Simulation summary

We ran PBE+D3(BJ) on ReSnSTe3 (No. 156) (at 2 GPa) and found that its near-Fermi-level density of states (DOS, window half-width ≈ 0.2 eV) is 0.527 states/eV per atom.

We ran r²SCAN on hexagonal close-packed iridium (+2% biaxial strain in the (0001) plane) and found that its near-Fermi-level density of states (DOS, window half-width ≈ 0.2 eV) is 1.256 states/eV per atom and its average in-plane stress (σxx + σyy)/2 (tensile > 0) is 11.82 GPa.